Within r2SCAN, tetragonal CoNi2Ga3 (P4/mmm, no. 123) is found to have a length of lattice vector a of 2.813 Å, a c of 8.937 Å, a mass per unit volume of 9.050 g/cc, a mean NN distance of 2.480 Å, a minimum distance from Co to its nearest neighbors of 2.472 Å and a longest Co–neighbour distance in the first coordination sphere of 2.472 Å. rhombohedral Ga2AlIn2Sb5 (R3m, no. 160) was studied in r2SCAN, where its length of lattice vector a equals 4.461 Å, its c equals 54.78 Å, its mass per unit volume equals 5.302 g/cc and its mean NN distance equals 2.704 Å. Within HSE06, orthorhombic BaSrCdAs2 (Cmc2_1, no. 36) (-2% biaxial strain in the (001) plane) is found to have a length of lattice vector a of 4.454 Å, a unit-cell parameter b of 17.27 Å, a c of 7.813 Å, a mass per unit volume of 5.383 g/cc, a mean NN distance of 2.895 Å and a minimum distance from Sr to its nearest neighbors of 3.057 Å. L12 PtAu3 (Pm-3m, no. 221) was studied in r2SCAN, where its length of lattice vector a equals 4.075 Å, its mass per unit volume equals 19.29 g/cc, its mean NN distance equals 2.881 Å and its mean separation ⟨d⟩ between gold and its 12 closest neighbors equals 2.881 Å. trigonal Hf2PtS5Se (P3m1, no. 156) was studied in r2SCAN+D3(BJ), where its length of lattice vector a equals 3.616 Å, its c equals 17.10 Å, its mass per unit volume equals 6.786 g/cc, its mean NN distance equals 2.502 Å, its minimum distance from Se to its nearest neighbors equals 2.651 Å and its longest Se–neighbour distance in the first coordination sphere equals 2.651 Å. tetragonal CaIrCoSi2 (I-4m2, no. 119) was studied in r2SCAN, where its length of lattice vector a equals 3.978 Å, its c equals 9.987 Å, its mass per unit volume equals 7.300 g/cc and its mean NN distance equals 2.483 Å. Within r2SCAN, Ga3AlB3N7 (R3m) (at 4 GPa) is found to have a length of lattice vector a of 2.910 Å, a c of 50.28 Å, a mass per unit volume of 4.954 g/cc, a mean NN distance of 1.678 Å, a minimum distance from Al to its nearest neighbors of 1.823 Å and a longest Al–neighbour distance in the first coordination sphere of 1.827 Å. Within r2SCAN+D3(BJ), AlTe (R3m) is found to have a length of lattice vector a of 4.077 Å, a c of 26.04 Å, a mass per unit volume of 4.108 g/cc, a mean NN distance of 2.613 Å, a minimum distance from Al to its nearest neighbors of 2.554 Å and a longest Al–neighbour distance in the first coordination sphere of 2.672 Å.